First-principles data

PBE predicts that rhombohedral lithium silver tantalum oxide LiAgTa2O6 (R32, no. 155) has an orientationally averaged effective hole mass (harmonic average) of 1.995 m_e, a VRH shear modulus G of 78.16 GPa, a modulus of elasticity (Hill average) of 199.1 GPa, a highest zone-center phonon frequency of the computed cell of 885.8 cm-1, a ν (Hill average) of 0.274 and an aggregate compressional wave velocity V_P of 5.549 km/s. PBEsol predicts that a two-dimensional (2D) nanosheet of WMoS2Se2 (in-plane strain ε_xx = ε_yy = +2.25%) has an electron affinity of 4.2 eV. PET-OMAD-S (machine-learned potential) gives the (100) surface plane of orthorhombic Rb2S3 (rubidium trisulfide) (Cmc2_1, no. 36) (11.0 Å thick film) a γ_surf of 0.2 J/m2. PBE predicts that an Ag_Mg center in rhombohedral MgZnGe2O6 (R3, no. 146) (1 of 4 replaced) has a net spin magnetic moment per cell of 1 Bohr magnetons and a max. atomic spin moment m_s of 0.426 Bohr magnetons.